ZnScSe2 in P4/mmm was studied in r²SCAN, where its phonon-limited in-plane resistivity ρab at room temperature equals 23.09 μΩ-cm, its phonon contribution to the c-axis resistivity at room temperature equals 34.65 μΩ-cm, its dimensionless electron–phonon coupling λel-ph equals 0.445 and its mean free path of electrons at room temperature equals 5.949 nm. beta-MoGe2 in I4/mmm was studied in r²SCAN, where its DOS near EF (about ±0.4 eV) equals 0.200 states/eV per atom and its largest normal-mode wavenumber at the simulation cell's Brillouin-zone center equals 263.8 1/cm. Within HSE06, alpha-Ti in P63/mmc (+1.2% biaxial strain in the (10-10) plane) is found to have a DOS near EF (about ±0.2 eV) of 0.582 states/eV per atom, an average band velocity magnitude at EF of 4.080 10⁵ m/s, an E(ε) − E(0) of 3.539 meV atom⁻¹ and a mean in-plane stress (negative in compression) of 2.781 GPa. IrRu in Pmma was studied in HSE06, where its DOS near EF (about ±0.4 eV) equals 0.715 states/eV per atom.